{"compound": "ZnFeIn2Ga2O7N", "space_group": "P3m1", "method": "LDA+U, by the generalised Bloch theorem", "real-space period of the spiral magnetic order using the generalised Bloch theorem [Å]": 5}
{"compound": "Cu7GaCr6O14", "space_group": "R-3", "method": "LDA, by the generalised Bloch theorem", "real-space period of the spiral magnetic order using the generalised Bloch theorem [Å]": 11}
{"compound": "RhSr2O5", "space_group": "Pna2_1", "method": "LDA+U, by the generalised Bloch theorem", "real-space period of the spiral magnetic order using the generalised Bloch theorem [Å]": 9}
{"compound": "Cu2RaO3", "space_group": "I4_1/amd", "method": "LDA+U, by the generalised Bloch theorem", "real-space period of the spiral magnetic order using the generalised Bloch theorem [Å]": 10}
{"compound": "GaIn3Fe3MnO12", "space_group": "P6_3/mmc", "method": "LDA+U, by the generalised Bloch theorem", "real-space period of the spiral magnetic order using the generalised Bloch theorem [Å]": 10}